DFT-r2SCAN predicts that SrY₂PdO₆ in P2₁/c, No. 14 has a number of electrons in occupied 4d states per Y atom of 1.2, a VBM-referenced center of mass of the occupied Y 4d partial DOS of -2.69 eV, a number of electrons in occupied 4d states per Pd atom of 7.9, a VBM-referenced center of mass of the occupied Pd 4d partial DOS of -3.36 eV, a number of electrons in occupied 2p states per O atom of 5.0 and a VBM-referenced center of mass of the occupied O 2p partial DOS of -2.19 eV.
DFT-r2SCAN predicts that KInCl₂F₂ in P4/mmm, No. 123 has a number of electrons in occupied 3p states per Cl atom of 5.6, a VBM-referenced center of mass of the occupied Cl 3p partial DOS of -0.75 eV, a number of electrons in occupied 2p states per F atom of 5.6 and a VBM-referenced center of mass of the occupied F 2p partial DOS of -2.61 eV.
r2SCAN+rVV10 gives C₈H₁₉NO₈ in P1̄, No. 2 a number of electrons in occupied 2p states per C atom of 2.6, a VBM-referenced center of mass of the occupied C 2p partial DOS of -4.63 eV, a number of electrons in occupied 1s states per H atom of 0.6, a VBM-referenced center of mass of the occupied H 1s partial DOS of -5.29 eV, a number of electrons in occupied 2p states per O atom of 4.8 and a VBM-referenced center of mass of the occupied O 2p partial DOS of -3.14 eV.
DFT-r2SCAN gives Sr₂PtSn₂ in C2/m, No. 12 a number of electrons in occupied 5d states per Pt atom of 9.2, a centre of gravity of the occupied Pt 5d states with respect to the Fermi energy of -3.07 eV, a number of electrons in occupied 5s states per Sn atom of 1.6, a centre of gravity of the occupied Sn 5s states with respect to the Fermi energy of -7.19 eV, a number of electrons in occupied 5p states per Sn atom of 3.4 and a centre of gravity of the occupied Sn 5p states with respect to the Fermi energy of -2.04 eV.
r2SCAN+rVV10 gives C₂₄H₂₄N₁₀O₈Zn in P1̄, No. 2 a number of electrons in occupied 3d states per Zn atom of 10, a VBM-referenced center of mass of the occupied Zn 3d partial DOS of -4.25 eV, a number of electrons in occupied 2p states per C atom of 2.7, a VBM-referenced center of mass of the occupied C 2p partial DOS of -5.01 eV, a number of electrons in occupied 2p states per O atom of 4.7 and a VBM-referenced center of mass of the occupied O 2p partial DOS of -3.53 eV.
r2SCAN+U gives Li4V2(HPO4)3(PO4) in P1 a number of electrons in occupied 3d states per V atom of 3.2, a centre of gravity of the occupied V 3d states with respect to the Fermi energy of -2.10 eV, a number of electrons in occupied 1s states per H atom of 0.3, a centre of gravity of the occupied H 1s states with respect to the Fermi energy of -10.36 eV, a number of electrons in occupied 3p states per P atom of 1.1 and a centre of gravity of the occupied P 3p states with respect to the Fermi energy of -7.95 eV.
DFT-r2SCAN predicts that Y₈CSe₄S₃ in R3̄m, No. 166 has a number of electrons in occupied 4d states per Y atom of 2.1, a number of electrons in occupied 2p states per C atom of 3.4, a centre of gravity of the occupied C 2p states with respect to the Fermi energy of -2.69 eV, a number of electrons in occupied 4p states per Se atom of 4.7, a centre of gravity of the occupied Se 4p states with respect to the Fermi energy of -4.76 eV and a number of electrons in occupied 3p states per S atom of 4.6.
DFT-r2SCAN predicts that Fr₂KGdF₆ in P1̄, No. 2 has a number of electrons in occupied 2p states per F atom of 5.7 and a VBM-referenced center of mass of the occupied F 2p partial DOS of -1.41 eV.
r2SCAN+rVV10 predicts that C₂₈H₃₈Cl₂Cu₂N₂P₂PtS₂ in P1̄, No. 2 has a number of electrons in occupied 2p states per N atom of 3.5, a VBM-referenced center of mass of the occupied N 2p partial DOS of -4.26 eV, a number of electrons in occupied 1s states per H atom of 0.6, a VBM-referenced center of mass of the occupied H 1s partial DOS of -6.05 eV, a number of electrons in occupied 5d states per Pt atom of 8.7 and a VBM-referenced center of mass of the occupied Pt 5d partial DOS of -2.90 eV.
DFT-r2SCAN predicts that KVOF₄ in P2₁/c, No. 14 has a number of electrons in occupied 2p states per F atom of 5.6 and a VBM-referenced center of mass of the occupied F 2p partial DOS of -1.81 eV.
r2SCAN+rVV10 gives C₃₆H₃₀I₂P₂Pd in P1̄, No. 2 a number of electrons in occupied 4d states per Pd atom of 9.2, a VBM-referenced center of mass of the occupied Pd 4d partial DOS of -2.08 eV, a number of electrons in occupied 2p states per C atom of 3.1, a number of electrons in occupied 3p states per P atom of 2.8, a number of electrons in occupied 1s states per H atom of 0.7 and a VBM-referenced center of mass of the occupied H 1s partial DOS of -6.00 eV.
r2SCAN+U predicts that NiPtPoO₆ in P4₂nm, No. 102 has a number of electrons in occupied 2p states per O atom of 4.9 and a centre of gravity of the occupied O 2p states with respect to the Fermi energy of -3.52 eV.
DFT-r2SCAN gives Au₈GaAl₂ in C2/m, No. 12 a number of electrons in occupied 3p states per Al atom of 2.5 and a centre of gravity of the occupied Al 3p states with respect to the Fermi energy of -4.34 eV.
DFT-r2SCAN gives Ba₂Sn₈Bi in P1̄, No. 2 a number of electrons in occupied 5p states per Ba atom of 6.0, a centre of gravity of the occupied Ba 5p states with respect to the Fermi energy of -13.98 eV, a number of electrons in occupied 5s states per Sn atom of 1.6, a centre of gravity of the occupied Sn 5s states with respect to the Fermi energy of -6.96 eV, a number of electrons in occupied 5p states per Sn atom of 2.7 and a centre of gravity of the occupied Sn 5p states with respect to the Fermi energy of -2.68 eV.
DFT-r2SCAN gives CaCuGa₂Al in I4̄m2, No. 119 a number of electrons in occupied 3d states per Cu atom of 9.7, a centre of gravity of the occupied Cu 3d states with respect to the Fermi energy of -3.09 eV, a number of electrons in occupied 4s states per Ga atom of 1.2, a centre of gravity of the occupied Ga 4s states with respect to the Fermi energy of -6.77 eV, a number of electrons in occupied 4p states per Ga atom of 2.7 and a centre of gravity of the occupied Ga 4p states with respect to the Fermi energy of -2.62 eV.
DFT-r2SCAN gives Y₃Mg₃IrPdCu in P6̄, No. 174 a number of electrons in occupied 4d states per Y atom of 2.2, a centre of gravity of the occupied Y 4d states with respect to the Fermi energy of -2.16 eV, a number of electrons in occupied 5d states per Ir atom of 8.3, a centre of gravity of the occupied Ir 5d states with respect to the Fermi energy of -2.58 eV, a number of electrons in occupied 4d states per Pd atom of 9.4 and a centre of gravity of the occupied Pd 4d states with respect to the Fermi energy of -3.31 eV.